DFT results

crystal; space group; system; theory; remark; static dielectric constant κ
tetragonal ordered Sn0.5Ge0.5O2; #119; SL with (m, n) = (1, 1); DFT-PBEsol; -; 14
tetragonal MgP2; #98; -; SG4; doubtful; 13